adsorbate-free α-Fe2O3(01-12), reaction Fe* + SiCl4(g) → [1 Si in Fe's place, with 1 Cl adsorbed]* + FeCl3(g) at a top Fe atom (originally bonded to 5 O), surface area of 1.35 nm² per cell
functional: rev-vdW-DF2//r2SCAN+rVV10
remark: not checked against measurements; a state may be metastable
reaction energy for the conversion step: -0.25 eV

adlayer of atomic H on Al/Cu-terminated θ-CuAl2(101), in-plane cell area 1.41 nm²
functional: harmonic free energies on rev-vdW-DF2
remark: not checked against measurements; rough, and ignores reactions
equilibrium surface density of the adlayer, 200 °C, 10 Pa H2: 0.0 per nm²
equilibrium surface density of the adlayer, 300 °C, 10 Pa H2: 0.0 per nm²
equilibrium surface density of the adlayer, 400 °C, 10 Pa H2: 0.0 per nm²

ZrCl4-adsorbed slab of hydroxylated β-Ga2O3(010) with 5.8 terminal OH and 5.8 bridging OH per nm², coverage 0.73 per nm², reacted: split into ZrCl3 (on Ga and O) and Cl (on Ga), 1 Zr-Cl bond opened
functional: RPBE-D3//r2SCAN+rVV10
remark: not checked against measurements; other products may be lower
reactive chemisorption energy, gas-phase reference (negative = exothermic): -1.79 eV

two-atom system of uncharged Li and Bi in free space, lowest state identified, spin-unrestricted SCF
functional: scalar-relativistic ωB97M-V
remark: unlike r2SCAN's
2M_S at R = 1.6 Å: 0.00

thermal ALD of IrSi on Si-terminated IrSi(011) (axes b < a < c) from IrH(PF3)4, then SiCl4, then H2, doses: 10 Pa for 2 s then 100 Pa for 10 s then 100 Pa for 10 s, with 5 s purges
functional: a mean-field microkinetic model on RPBE//rev-vdW-DF2 (worse than guessing on published processes)
remark: this model missed its lab check; growth from the precursor alone may be false; some by-products' volatility is assumed; saturation is unsure, as dense layers rebuild the surface; no growth of IrSi; that may be false, as this functional puts deposition too far uphill
net number of Ir atoms deposited per unit area per cycle at 400 °C: 0.00 atoms/nm²
net number of Si atoms deposited per unit area per cycle at 400 °C: 0.00 atoms/nm²

gaseous Co(CO)2(NO), name: dicarbonyl(nitrosyl)cobalt
functional: binary-encounter-Bethe (BEB) theory on Hartree-Fock orbitals with an ωB97M-V threshold
remark: not checked against measurements; its ionization threshold is unsure; Hartree-Fock's electronic state may differ from DFT's; spin-contaminated
maximum total electron-impact ionization cross section: 10.2 Å²
electron energy at which the ionization cross section peaks: 106 eV

cubic BAs (F-43m), P migration by the interstitial mechanism, path: the lowest for long-range travel, charge -1
functional: r²SCAN
remark: not checked against measurements
lowest principal value of the elastic dipole difference, saddle point minus orientation-averaged ground state (positive = expansive): -11.7 eV
intermediate principal component of the activation elastic dipole, saddle point minus orientation-averaged ground state (positive if it expands the crystal): 0.5 eV
largest eigenvalue of ΔPij = Pij(saddle) − ⟨Pij(ground state)⟩ averaged over orientations (positive for lattice expansion): 15.1 eV

bare a-InGaZnO4 surface, C atom (bonded to 3 H and Ga; C-Ga 2.01 Å) of intact adsorbed GaMe3, adsorbed at an areal density of 0.86/nm²
functional: r2SCAN on r2SCAN+rVV10 geometries
remark: one small patch, and a learned potential made the glass; at best metastable, as a reacted form is lower
ground-state Bader charge of C: -0.43 e
Bader charge of C with the core hole (hole charge included): -1.23 e
screening electrons gained by the adsorbate with the core hole (Bader count, which overstates charge transfer): 0.17

amorphous HfO2 surface with an OH density of 6.7 nm⁻², reaction [C4H10O3P]H* + HfI4 → [C4H10O3P]HfI3* + HI at a full inhibitor layer of butylphosphonic acid (bound by BuPO3H2 + OH* → PC4H10O3* + H2O; 3.3 per nm²), A = 1.19 nm² per cell
functional: ωB97M-V//r2SCAN+rVV10
remark: not checked against measurements; one patch of a glass that a learned potential made; the top may be a constrained point on the way into the layer
ΔE‡ relative to the separated reactants: -0.61 eV

amorphous SiO2 surface with an OH density of 4.1 nm⁻², MoO2Cl2 adsorbed on a full inhibitor layer of butylphosphonic acid (bound by BuPO3H2 + OH* → PC4H10O3* + H2O; 3.4 per nm²), A = 1.45 nm² per cell
functional: transition-state theory on optB88-vdW//r2SCAN+rVV10
remark: not checked against measurements; one patch of a glass that a learned potential made; the slab has a lower form; with estimated vibrations
Ea(molecular desorption, 400 °C) in the Arrhenius rate law: 0.81 eV
log10[k_des,mol (s⁻¹)] at 250 °C: 9.5
log10[k_des,mol (s⁻¹)] at 400 °C: 11.3
log10[k_des,mol (s⁻¹)] at 550 °C: 12.3

Pt(cod) adsorbed on Pt(111), cod: 1,5-cyclooctadiene
functional: optB88-vdW//rev-vdW-DF2
remark: the same calculation in rev-vdW-DF2 missed its lab check
ΔEf (vs. Pt(s), CH4(g), H2(g)): 5.93 eV

initially unpassivated ruthenium (0001) surface with nitrogen adsorbed to an areal density of 15.9 atoms/nm², removal of one surface atom as Ru(g), surface area of 0.76 nm² per cell
functional: r2SCAN+rVV10
remark: not checked against measurements; a rebuilt layer, which a real surface needn't reach; an upper bound
lowest-energy removal cost among the sites examined, any ligands taken off the surface: 7.85 eV

gas-phase ion-pair formation e⁻ + TeH(SiMe3) → Te(SiMe3)⁺ + H⁻ + e⁻
functional: B2GP-PLYP-D3(BJ)//ωB97X-D3(BJ)
remark: not checked against measurements
0 K thermochemical threshold energy: 10.02 eV

gas-phase dissociative electron attachment e⁻ + GeMe(OH) → GeMe⁻ + OH
functional: B2GP-PLYP-D3(BJ)//ωB97X-D3(BJ)
remark: not checked against measurements
0 K thermochemical threshold energy: 3.66 eV

O⁺ fragment ion production via e⁻ + S(O)H → SH + O⁺ + 2e⁻ in the gas phase
functional: CCSD(T)//ωB97X-D3(BJ)
remark: not checked against measurements
0 K thermochemical threshold energy: 17.61 eV

gaseous OsO2F2, name: difluorodioxoosmium
functional: ωB97M-V//ωB97X-D3(BJ)
ground state multiplicity M: 1